{"compound": "Hf2CN", "space_group": "P4/mmm, tetragonal", "method": "optB88-vdW", "DOS near EF (about ±0.2 eV) [states/eV per atom]": 0.224, "mean Fermi speed [10⁵ m/s]": 8.862}
{"compound": "osarsite (OsAsS)", "space_group": "P21/c, monoclinic", "method": "SevenNet-l3i5 (machine-learned potential)", "volume per atom [Å³ per atom]": 16.7}
{"compound": "Ga2AlN3", "space_group": "P3m1, trigonal", "system": "+1.5% biaxial strain in the (0001) plane, other dimensions held", "method": "DFT-PBE", "average electron effective mass [m_0]": 0.20}
{"compound": "tetragonal WSi2", "space_group": "I4/mmm, tetragonal", "system": "-3% uniaxial strain along [100]", "method": "LAK", "theoretical VBM–CBM gap [eV]": 0.00, "observed": "WSi2 (hexagonal, P6222): band gap 0.4 eV (film, from temperature dependence of resistivity, resistivity versus temperature)"}
{"compound": "Zn5C2Te", "space_group": "P-62m", "system": "-3% biaxial strain in the (0001) plane", "method": "DFT-r2SCAN", "lowest ω_opt(Γ) (< 0 if imaginary) [1/cm]": 58.83}
{"compound": "SnPbSi2Ge4", "space_group": "Fmm2, orthorhombic", "system": "-4.5% biaxial strain in the (001) plane", "method": "DFT-PBEsol", "longest Pb bond length in the first coordination shell [Å]": 2.637, "out-of-plane strain ε⊥ for the (001) orientation [%]": 3.893}
{"compound": "ZrSiO4", "space_group": "Pnc2", "system": "on the lattice of ZrTiO4", "method": "DFT-PBEsol", "mean nearest-neighbour distance [Å]": 1.776, "⟨d⟩ from the Si site to its 4 NNs [Å]": 1.721}
{"compound": "In5N2Sb3", "space_group": "I-4m2, tetragonal", "method": "SevenNet-0 (machine-learned potential)", "remark": "doubtful: it relaxed to a cell whose proportions differ from the given one's by over 8%", "compression modulus [GPa]": 55}
{"compound": "ordered Sc0.75In0.25N", "space_group": "P4/mmm, tetragonal", "method": "DFT-HSE06", "theoretical minimum direct band gap [eV]": 1.335}
{"compound": "ordered Sn0.2Si0.8C", "space_group": "Imm2, orthorhombic", "method": "GFN1-xTB (tight binding)", "theoretical VBM–CBM gap [eV]": 1.81}
{"compound": "GeSe2", "space_group": "Pa-3, cubic", "method": "rev-vdW-DF2", "total energy with respect to the Fdd2 structure [meV atom⁻¹]": 98.88}
{"compound": "Na2SeO", "space_group": "P-6m2, hexagonal", "system": "at 5 GPa", "method": "DFT (LDA)", "volume per atom [Å³ per atom]": 15.8}
{"compound": "Cu2AsCl", "space_group": "P4mm, tetragonal", "method": "DFT (LDA)", "volume per atom [Å³ per atom]": 17.6}
{"compound": "Mn6IrNiN2", "space_group": "P4/mmm", "method": "DFT-r2SCAN", "formation energy per atom [eV atom⁻¹]": 0.12}
{"compound": "La2MnSnO6", "space_group": "C2/m, monoclinic", "method": "vdW-DF-cx+U", "largest atomic spin magnetic moment [μ_B]": 4.556}
{"compound": "Ti4InAlP2", "space_group": "P-6m2, hexagonal", "method": "MACE-MPA-0 (machine-learned potential)", "lowest ω_opt(Γ) (< 0 if imaginary) [1/cm]": 80.75}